First-principles data

SevenNet-0 (machine-learned potential) predicts that tetragonal Sr<sub>2</sub>ZrPbO<sub>6</sub> (P4/mmm, #123) has a lowest optical phonon at the zone centre (negative if imaginary) of -92.05 cm⁻¹.

GGA-PBE predicts that Al4P3As (R3m) has a lowest optical phonon at the zone centre (negative if imaginary) of 70.21 cm⁻¹.

GGA-PBEsol predicts that trigonal Ga<sub>2</sub>AlBAs<sub>4</sub> (P3m1, #156) (uniaxial strain ε = -3% along [1-100]) has a lowest optical phonon at the zone centre (negative if imaginary) of 47.67 cm⁻¹.

MACE-MPA-0 (machine-learned potential) predicts that orthorhombic ordered Hf<sub>0.5</sub>Zr<sub>0.5</sub>SnO<sub>4</sub> (Pmmm, #47) has a lowest optical phonon at the zone centre (negative if imaginary) of 60.53 cm⁻¹.

GGA-PBEsol predicts that CaSnTi2O6 (P4mm) has a lowest optical phonon at the zone centre (negative if imaginary) of -50.92 cm⁻¹ and a mean electronic relative permittivity of 6.190.

GGA-PBEsol gives 3R-silver indium oxide a lowest optical phonon at the zone centre (negative if imaginary) of 84.17 cm⁻¹.

optB88-vdW predicts that 3R-tungsten disulfide (R3m, #160) (under 1.5 GPa pressure) has a lowest optical phonon at the zone centre (negative if imaginary) of 289.6 cm⁻¹.

PET-MAD-S 1.6 (machine-learned potential) predicts that orthorhombic Li<sub>2</sub>In<sub>3</sub>Sn<sub>2</sub>Pb (Pmmm, #47) has a lowest optical phonon at the zone centre (negative if imaginary) of 32.09 cm⁻¹.

SevenNet-l3i5 (machine-learned potential) predicts that monoclinic ScGaO<sub>3</sub> (C2/m, #12) has a lowest optical phonon at the zone centre (negative if imaginary) of -36.10 cm⁻¹.

PET-MAD-S 1.6 (machine-learned potential) gives a 2D sheet of tantalum disulfide (TaS<sub>2</sub>) (+0.8% in-plane biaxial strain) a lowest optical phonon at the zone centre (negative if imaginary) of 214.6 cm⁻¹.

GGA-PBE gives trigonal ordered In<sub>0.25</sub>Al<sub>0.75</sub>N (P3m1, #156) a lowest optical phonon at the zone centre (negative if imaginary) of 93.87 cm⁻¹ and a mean electronic relative permittivity of 5.388.

PET-OMat-S+D3(BJ) (machine-learned potential) gives rock-salt NaBr (Fm-3m) (+2.4% biaxial strain in the (001) plane) a lowest optical phonon at the zone centre (negative if imaginary) of 120.2 cm⁻¹.